Simulation summary

r2SCAN predicts that MgAl2O4 spinel in Fd-3m (temperature: 600) has a LTC in the direction of easiest heat flow at 600 K from the phonon Boltzmann equation at the r2SCAN level of 15.42 W/mK, a Tr(κL)/3 of the isotopically pure material at 600 K (BTE, r2SCAN functional) of 15.52 W/mK, a τ_4ph⁻¹/τ_tot⁻¹ for heat-carrying modes (r2SCAN-BTE, T = 600 K) of 6.0 %, a Λ at κ_cum/κL = 0.5 (r2SCAN phonon BTE, 600 K) of 26.8 nm, a κL along a at 600 K (BTE, r2SCAN) of 15.42 W/mK and a r2SCAN lattice thermal conductivity κL in the b direction at 600 K from the phonon Boltzmann equation of 15.42 W/mK. r2SCAN gives ilmenite-type MgGeO3 in R-3 (temperature: 600) a LTC in the direction of easiest heat flow at 600 K from the phonon Boltzmann equation at the r2SCAN level of 8.27 W/mK, a Tr(κL)/3 of the isotopically pure material at 600 K (BTE, r2SCAN functional) of 7.81 W/mK, a τ_4ph⁻¹/τ_tot⁻¹ for heat-carrying modes (r2SCAN-BTE, T = 600 K) of 6.2 %, a Λ at κ_cum/κL = 0.5 (r2SCAN phonon BTE, 600 K) of 23.9 nm, a κL along a at 600 K (BTE, r2SCAN) of 8.27 W/mK and a r2SCAN lattice thermal conductivity κL in the b direction at 600 K from the phonon Boltzmann equation of 8.27 W/mK.